Relaxed structures from a DFT study of interstitial Cu at the Al core of the 90° Shockley partial in AlAs (F-43m)

They can include metastable forms and reference structures, such as a clean host or a free molecule. Learned potentials proposed many of the starting structures, and made any amorphous part.

The defect in the dipole's cell (Al288As288Cu, charge +1), relaxed in r2SCAN:
577
Lattice="19.6482 -19.728 0.0167 22.0094 19.728 -0.0284 0 0 16.0645" pbc="T T T"
As 15.677 -13.555 0.009
As 22.629 -13.559 0.008
Al 18.005 -12.732 0.01
Al 24.923 -12.712 0.006
As 10.99 -10.256 0.022
As 17.979 -10.269 0.006
As 24.899 -10.262 0.004
Al 20.303 -9.449 0.005
As 20.345 -6.987 0.005
As 27.229 -7.007 0.003
Al 22.665 -6.162 0.002
Al 29.537 -6.221 0.023
Al 8.605 -6.12 0.009
As 29.602 -3.752 0.019
As 8.507 -3.664 0.016
As 22.8 -3.698 -0.001
As 3.395 -0.42 0.049
Al 1.066 0.42 0.003
Al 7.912 0.414 0.022
As 35.468 2.835 0.01
As 21.206 2.878 -0.006
Al 23.534 3.718 -0.007
Al 37.793 3.711 -0.015
Al 16.702 3.76 -0.004
As 30.652 6.125 0.04
As 16.759 6.199 0.006
As 23.64 6.176 -0.001
Al 19.056 7.003 0
Al 25.968 6.993 0.005
Al 32.988 6.98 0.005
As 12.155 9.419 -0.011
As 19.067 9.454 0.006
As 26 9.457 0
Al 14.456 10.214 0.028
Al 21.366 10.283 -0.003
Al 28.326 10.284 0.01
As 21.318 12.741 -0.008
As 28.296 12.75 -0.007
Al 16.716 13.48 -0.003
Al 23.624 13.566 -0.012
Al 18.873 16.829 -0.024
Al 30.635 3.641 0.1
As 14.426 12.66 0.074
Al 31.917 -3.022 0.231
Al 14.009 0.616 0.234
As 32.471 -0.612 0.745
Al 11.676 0.62 1.316
As 12.31 -3.599 1.805
As 34.771 -0.618 1.751
Al 12.216 -6.081 1.943
As 28.852 -0.474 1.943
Al 24.384 0.431 1.934
As 10.984 2.929 1.906
As 16.969 -16.842 2.013
Al 19.281 -16.012 2.017
As 19.17 -13.555 2.015
As 26.068 -13.549 2
Al 14.478 -12.759 2.019
Al 21.481 -12.734 2.013
As 14.479 -10.277 2.012
As 21.451 -10.276 2.011
As 28.336 -10.285 1.997
Al 23.759 -9.452 2.011
Al 30.651 -9.531 2.009
Al 9.83 -9.391 2.035
Al 16.817 -9.448 2.016
As 30.641 -7.096 2.016
As 16.864 -6.978 2.019
As 23.792 -6.995 2.009
As 9.853 -6.887 2.013
Al 19.203 -6.16 2.014
Al 26.1 -6.188 2.007
As 4.986 -3.675 2.019
As 19.343 -3.697 2.017
As 26.199 -3.725 2.001
Al 35.143 -3.05 2.018
Al 21.682 -2.859 2.004
Al 28.503 -2.934 2.017
Al 7.291 -2.789 2.023
Al 14.748 -2.823 1.974
As 22.035 -0.409 1.986
Al 4.564 0.433 2.031
Al 17.575 0.415 2.028
Al 39.306 0.434 1.969
As 4.216 2.879 2.001
As 17.78 2.873 2.006
As 24.702 2.882 1.992
Al 34.194 3.592 2.021
Al 6.492 3.728 1.968
Al 20.083 3.709 2.008
Al 27.066 3.688 2.003
Al 13.249 3.799 1.958
As 34.148 6.09 2.003
As 13.3 6.23 2.003
As 20.184 6.167 2.009
As 27.146 6.159 2.009
Al 8.711 7.004 1.953
Al 15.61 6.988 2.013
Al 22.492 7.002 2.009
As 15.612 9.43 2.032
As 22.522 9.463 2.008
As 29.517 9.462 2.021
Al 17.907 10.251 2.015
Al 24.838 10.291 2.008
As 17.863 12.705 2.016
As 24.805 12.755 2.001
Al 20.151 13.546 2.002
Al 27.123 13.594 2
As 20.025 16.005 1.986
Al 22.308 16.85 1.981
As 21.973 19.305 1.984
Al 32.93 -6.313 2.124
As 15.296 -0.422 2.052
As 6.933 -0.348 2.124
Al 29.489 6.972 2.051
As 31.764 2.787 2.155
As 32.886 -3.876 2.266
Al 31.079 0.415 2.479
As 11.906 -0.392 3.652
Al 11.415 -2.821 3.917
As 38.103 -0.424 3.918
Al 27.707 0.419 3.899
Al 35.727 0.419 3.887
Al 9.881 3.786 3.919
As 20.431 -16.85 4.024
Al 22.728 -16.016 4.027
As 15.675 -13.564 4.022
As 22.624 -13.563 4.022
Al 18.003 -12.738 4.022
Al 24.925 -12.747 4.014
As 10.994 -10.266 4.034
As 17.981 -10.276 4.02
As 24.885 -10.296 4.016
Al 20.304 -9.455 4.019
Al 27.187 -9.5 4.008
Al 13.323 -9.405 4.014
As 27.185 -7.06 4.015
As 20.348 -6.994 4.017
As 13.35 -6.913 3.993
Al 29.5 -6.344 4.024
Al 22.664 -6.164 4.015
Al 15.713 -6.126 4.026
Al 8.718 -5.993 4.028
As 29.49 -3.923 4.008
As 36.275 -3.777 4.048
As 15.821 -3.657 4.035
As 22.794 -3.704 4.01
As 8.657 -3.4 4.037
Al 3.765 -2.868 4.026
Al 18.207 -2.851 4.023
Al 25.11 -2.878 4.005
Cu 9.601 -1.127 3.98
As 3.421 -0.416 4.022
As 25.408 -0.422 3.976
Al 1.1 0.424 4
Al 20.937 0.426 4.027
As 28.217 2.844 4.033
As 14.34 2.883 3.962
As 21.221 2.879 4.012
As 35.446 2.862 4.009
As 7.596 2.977 4.009
Al 16.646 3.698 4.008
Al 23.549 3.717 4.004
Al 37.789 3.703 3.986
As 9.857 6.224 3.957
As 16.727 6.152 4.02
As 23.658 6.183 4.011
Al 12.157 7.008 4.006
Al 19.032 6.975 4.016
Al 25.986 7.014 4.014
Al 32.991 6.968 4.018
As 12.148 9.444 4.017
As 19.054 9.43 4.018
As 26.033 9.49 4.012
Al 14.462 10.201 4.047
Al 21.355 10.27 4.015
Al 28.364 10.344 4.021
As 21.31 12.729 4.009
As 28.378 12.847 4.007
Al 16.716 13.494 4.033
Al 23.614 13.559 4.005
As 23.478 16.017 3.993
Al 18.869 16.85 3.985
As 18.594 -0.409 4.08
Al 14.207 0.426 4.052
As 30.649 6.118 4.082
As 14.443 12.637 4.091
Al 30.622 3.634 4.15
Al 31.7 -3.047 4.269
Al 7.893 0.56 4.251
As 31.188 -0.626 4.803
Al 10.488 0.571 5.473
As 28.878 -0.619 5.78
As 34.8 -0.481 5.927
Al 39.285 0.422 5.936
As 10.956 2.93 5.921
As 16.949 -16.851 6.025
Al 19.27 -16.022 6.031
As 19.161 -13.563 6.033
As 26.063 -13.537 6.033
Al 14.513 -12.721 6.031
Al 21.474 -12.742 6.032
As 14.495 -10.25 6.02
As 21.443 -10.284 6.029
As 28.338 -10.285 6.017
Al 23.751 -9.462 6.021
Al 30.647 -9.51 6.043
Al 9.831 -9.393 6.039
Al 16.83 -9.44 6.027
As 16.876 -6.978 6.022
As 23.776 -7.008 6.025
As 9.85 -6.888 6.042
Al 19.212 -6.161 6.025
Al 26.085 -6.218 6.024
Al 12.212 -6.082 6.029
As 26.16 -3.765 6.022
As 4.971 -3.692 6.032
As 19.352 -3.702 6.021
Al 28.467 -3.041 6.005
Al 21.689 -2.865 6.021
Al 35.118 -2.947 6.037
As 22.05 -0.417 6.027
Al 24.365 0.443 6.004
As 4.207 2.889 6.024
As 17.756 2.868 6.022
As 24.687 2.892 6.02
Al 6.488 3.743 6.036
Al 13.272 3.71 5.985
Al 20.073 3.698 6.017
Al 27.037 3.712 6.018
As 13.283 6.162 6.002
As 20.178 6.159 6.022
As 27.137 6.176 6.028
As 34.195 6.168 6.025
Al 8.714 6.999 5.98
Al 15.591 6.962 6.031
Al 22.49 6.993 6.018
As 22.52 9.455 6.02
As 29.513 9.478 6.035
Al 17.904 10.232 6.028
Al 24.837 10.282 6.019
As 17.87 12.683 6.028
As 24.8 12.744 6.01
Al 20.151 13.55 6.015
Al 27.117 13.582 6.013
As 20.024 16.013 5.997
Al 22.31 16.857 6
As 21.986 19.316 5.975
As 30.639 -7.071 6.053
Al 32.939 -6.305 6.11
As 12.292 -3.593 6.062
Al 7.266 -2.785 6.056
Al 14.706 -2.8 6.071
Al 4.424 0.432 6.079
Al 17.409 0.422 6.079
Al 34.271 3.702 6.051
Al 29.477 6.995 6.064
As 15.604 9.409 6.052
As 32.903 -3.864 6.197
As 6.698 -0.385 6.154
As 15.019 -0.352 6.205
As 31.941 2.838 6.174
Al 32.589 0.457 6.49
As 10.211 -0.41 7.729
Al 10.832 -2.796 7.946
Al 27.947 0.423 7.915
Al 35.952 0.4 7.888
As 20.425 -16.851 8.041
Al 22.723 -16.016 8.048
As 15.677 -13.555 8.043
As 22.628 -13.558 8.04
Al 18.005 -12.732 8.043
Al 24.92 -12.707 8.03
As 17.979 -10.269 8.04
As 24.898 -10.258 8.03
Al 27.208 -9.462 8.024
Al 13.329 -9.431 8.034
Al 20.303 -9.449 8.038
As 13.379 -6.959 8.018
As 20.345 -6.987 8.038
As 27.229 -7.007 8.033
Al 15.73 -6.152 8.035
Al 22.665 -6.162 8.035
As 29.602 -3.753 8.05
As 36.268 -3.8 8.025
As 8.505 -3.66 8.045
As 15.872 -3.695 8.038
As 22.8 -3.698 8.032
Al 18.232 -2.87 8.037
Al 25.121 -2.865 8.024
As 18.6 -0.428 8.032
As 25.567 -0.417 7.952
As 38.253 -0.435 7.975
Al 20.917 0.426 8.016
As 35.468 2.835 8.042
As 7.622 2.888 8.025
As 21.206 2.878 8.028
As 28.247 2.865 8.005
As 14.407 3.01 8.019
Al 23.534 3.718 8.026
Al 37.793 3.711 8.018
Al 9.876 3.764 7.965
Al 16.695 3.758 8.031
As 9.856 6.204 7.98
As 16.756 6.197 8.039
As 23.64 6.176 8.032
Al 12.162 6.978 8.013
Al 19.053 7.002 8.032
Al 25.968 6.994 8.038
Al 32.988 6.981 8.035
As 12.154 9.416 8.021
As 19.066 9.453 8.038
As 26.001 9.458 8.033
Al 21.366 10.283 8.028
Al 28.326 10.286 8.045
As 21.319 12.742 8.024
As 28.296 12.753 8.027
Al 16.715 13.479 8.03
Al 23.625 13.568 8.021
As 23.491 16.027 8.012
Al 18.873 16.829 8.01
As 10.989 -10.255 8.053
Al 29.537 -6.221 8.054
Al 8.604 -6.117 8.053
Al 3.785 -2.859 8.053
As 3.406 -0.414 8.116
Al 1.073 0.42 8.05
Al 7.915 0.425 8.097
Al 30.636 3.641 8.131
As 30.652 6.125 8.07
Al 14.456 10.212 8.061
As 14.426 12.658 8.106
Al 31.917 -3.022 8.263
Al 13.987 0.615 8.298
As 32.47 -0.612 8.776
Al 11.666 0.611 9.42
As 34.77 -0.617 9.783
As 12.262 -3.576 9.891
As 16.97 -16.841 10.045
As 19.171 -13.555 10.048
As 26.063 -13.523 10.025
Al 21.483 -12.734 10.047
As 14.478 -10.278 10.048
As 21.452 -10.276 10.043
As 28.338 -10.282 10.028
Al 23.76 -9.453 10.042
Al 30.652 -9.529 10.042
Al 16.816 -9.449 10.05
As 30.641 -7.095 10.047
As 23.793 -6.995 10.04
Al 19.202 -6.161 10.048
Al 26.101 -6.189 10.038
Al 12.194 -6.062 9.987
As 26.2 -3.725 10.032
Al 35.142 -3.05 10.05
Al 21.683 -2.861 10.038
Al 28.504 -2.934 10.049
Al 14.711 -2.817 10.019
As 28.852 -0.474 9.975
As 22.036 -0.411 10.02
Al 24.384 0.43 9.967
Al 39.304 0.435 10.002
As 4.219 2.874 10.033
As 10.974 2.933 9.957
As 17.774 2.87 10.039
As 24.702 2.88 10.024
Al 20.078 3.707 10.04
Al 27.065 3.686 10.035
Al 6.479 3.762 10.01
Al 13.24 3.799 10.006
As 34.147 6.09 10.034
As 13.299 6.231 10.038
As 20.181 6.165 10.041
As 27.144 6.155 10.041
Al 8.714 7.006 9.989
Al 15.608 6.987 10.048
Al 22.49 7.002 10.04
As 22.522 9.464 10.039
Al 17.907 10.251 10.047
Al 24.838 10.293 10.04
As 17.863 12.705 10.048
As 24.806 12.758 10.032
Al 20.151 13.546 10.034
Al 27.125 13.598 10.038
As 20.024 16.005 10.02
Al 22.308 16.85 10.018
As 21.969 19.304 10.021
Al 19.284 -16.012 10.05
Al 14.478 -12.759 10.053
Al 9.827 -9.394 10.066
As 16.864 -6.979 10.055
As 9.841 -6.899 10.053
As 5.021 -3.665 10.058
As 19.343 -3.698 10.054
Al 7.346 -2.789 10.095
As 15.284 -0.424 10.101
Al 4.626 0.43 10.089
Al 17.559 0.411 10.066
Al 34.193 3.593 10.052
Al 29.487 6.969 10.082
As 15.612 9.429 10.064
As 29.515 9.455 10.053
Al 32.931 -6.312 10.155
As 7.008 -0.342 10.221
As 31.764 2.787 10.186
As 32.885 -3.875 10.298
Al 31.079 0.415 10.511
As 11.803 -0.392 11.723
As 38.098 -0.424 11.949
Al 27.707 0.418 11.931
Al 35.724 0.42 11.918
Al 24.925 -12.741 12.05
As 24.885 -10.291 12.049
Al 27.189 -9.499 12.04
Al 13.317 -9.4 12.046
As 27.186 -7.059 12.047
As 20.35 -6.996 12.049
As 13.34 -6.908 12.025
Al 22.666 -6.167 12.047
As 29.491 -3.922 12.04
As 22.797 -3.707 12.042
Al 25.112 -2.88 12.037
Al 11.199 -2.762 11.96
As 3.428 -0.418 12.048
As 25.409 -0.423 12.008
Al 1.108 0.426 12.029
As 14.331 2.863 11.995
As 21.218 2.876 12.043
As 35.445 2.863 12.041
As 7.564 3.013 12.034
Al 16.63 3.688 12.038
Al 23.545 3.713 12.035
Al 37.789 3.703 12.018
Al 9.864 3.787 11.985
As 9.859 6.229 11.992
As 23.653 6.177 12.043
Al 12.156 7.014 12.041
Al 19.028 6.972 12.048
Al 25.98 7.005 12.046
As 12.149 9.45 12.049
As 26.023 9.478 12.044
Al 21.354 10.269 12.047
As 21.311 12.729 12.041
As 28.357 12.813 12.039
Al 23.615 13.56 12.037
As 23.487 16.018 12.025
Al 18.867 16.85 12.017
As 20.435 -16.849 12.056
Al 22.736 -16.02 12.061
As 15.676 -13.564 12.054
As 22.627 -13.566 12.054
Al 18.004 -12.739 12.054
As 10.991 -10.269 12.066
As 17.983 -10.277 12.052
Al 20.305 -9.456 12.051
Al 29.5 -6.343 12.055
Al 15.703 -6.124 12.058
Al 8.68 -6.004 12.065
As 36.273 -3.776 12.081
As 15.809 -3.657 12.067
As 8.71 -3.487 12.07
Al 3.78 -2.87 12.056
Al 18.196 -2.852 12.055
As 18.593 -0.411 12.11
Al 14.102 0.393 12.073
Al 20.934 0.423 12.058
As 28.217 2.843 12.065
As 16.725 6.146 12.052
As 30.648 6.116 12.114
Al 32.99 6.967 12.05
As 19.054 9.429 12.05
Al 14.463 10.204 12.079
Al 28.352 10.325 12.053
As 14.444 12.64 12.123
Al 16.717 13.495 12.065
Al 30.622 3.633 12.183
Al 31.7 -3.046 12.301
Al 8.038 0.614 12.307
As 31.188 -0.625 12.835
Al 10.362 0.603 13.415
As 28.878 -0.62 13.812
As 14.494 -10.252 14.048
As 16.876 -6.979 14.05
As 19.354 -3.704 14.047
Al 28.468 -3.041 14.038
As 34.799 -0.481 13.96
Al 24.365 0.442 14.035
Al 39.282 0.422 13.964
As 10.985 2.932 13.966
As 17.755 2.866 14.049
Al 13.272 3.727 14.009
Al 20.07 3.696 14.047
As 13.293 6.177 14.033
Al 8.715 7.005 14.011
Al 22.488 6.991 14.05
As 24.796 12.741 14.043
Al 20.152 13.551 14.047
Al 27.113 13.574 14.04
As 20.024 16.014 14.027
Al 22.31 16.857 14.027
As 21.981 19.315 13.997
As 16.95 -16.85 14.056
Al 19.271 -16.022 14.062
As 19.162 -13.563 14.065
As 26.062 -13.524 14.071
Al 14.512 -12.721 14.062
Al 21.477 -12.743 14.063
As 21.444 -10.284 14.062
As 28.338 -10.279 14.05
Al 23.753 -9.464 14.058
Al 30.647 -9.507 14.076
Al 9.828 -9.399 14.073
Al 16.83 -9.44 14.057
As 30.639 -7.068 14.085
As 23.778 -7.01 14.059
As 9.841 -6.905 14.068
Al 32.94 -6.303 14.143
Al 19.212 -6.161 14.055
Al 26.087 -6.219 14.057
Al 12.191 -6.062 14.052
As 26.161 -3.766 14.055
As 4.997 -3.698 14.055
As 12.251 -3.572 14.054
Al 21.69 -2.866 14.051
Al 35.118 -2.946 14.07
Al 7.309 -2.806 14.056
Al 14.672 -2.796 14.092
As 6.734 -0.409 14.129
As 22.05 -0.418 14.058
Al 4.459 0.42 14.091
Al 17.398 0.42 14.102
As 4.212 2.879 14.058
As 24.686 2.89 14.051
Al 27.036 3.709 14.05
Al 34.27 3.702 14.084
Al 6.484 3.758 14.063
As 20.177 6.158 14.054
As 27.135 6.173 14.06
As 34.194 6.168 14.058
Al 15.596 6.97 14.061
Al 29.475 6.99 14.097
As 15.608 9.416 14.084
As 22.518 9.453 14.053
As 29.51 9.47 14.067
Al 17.907 10.235 14.06
Al 24.834 10.279 14.051
As 17.872 12.686 14.06
As 32.903 -3.862 14.23
As 15.012 -0.353 14.212
As 31.941 2.838 14.207
Al 32.589 0.457 14.523
As 10.207 -0.405 15.723
Al 27.947 0.423 15.947
Al 35.953 0.4 15.92
As 13.38 -6.96 16.03
As 15.876 -3.694 16.046
Al 10.827 -2.782 15.957
As 25.567 -0.417 15.985
As 38.254 -0.434 16.006
Al 20.917 0.426 16.045
As 7.632 2.882 16.041
As 28.246 2.865 16.037
As 14.417 3.015 16.041
Al 9.886 3.769 15.974
As 9.856 6.209 16.013
Al 12.163 6.981 16.041
As 23.49 16.024 16.037
As 20.424 -16.851 16.073
Al 22.723 -16.017 16.074
Al 27.208 -9.462 16.058
Al 13.33 -9.432 16.06
Al 15.731 -6.151 16.06
As 36.269 -3.799 16.057
Al 3.785 -2.864 16.062
Al 18.234 -2.869 16.059
Al 25.121 -2.865 16.056
As 18.6 -0.426 16.055
